First-principles data

With r2SCAN meta-GGA, we obtain for Pd4Au3Sn (I4/mmm) an elastic constant (C11) of 210 GPa, an elastic constant (C12) of 119 GPa, an elastic constant (C13) of 155 GPa, an elastic constant (C33) of 183 GPa, an elastic constant (C44) of 69.1 GPa and an elastic constant (C66) of 28.4 GPa.
Calculations on C12H8Hg2I4N6 (P-1) with r²SCAN+rVV10 yield an electron mass (at 2° from [1−10]) of 24 m_e.
With r2SCAN meta-GGA, we obtain for Ga5IrY (P4/mmm) a reflectance (450 nm) of 52 %, a reflectance (550 nm) of 56 %, a reflectance (633 nm) of 56 % and a reflectance (650 nm) of 55 %.
Calculations on Sc3Au4Al2 (C2/m) with r2SCAN meta-GGA yield a mean Bader charge (Sc) of 1.64 e, a mean Bader charge (Au) of -2.01 e and a mean Bader charge (Al) of 1.57 e.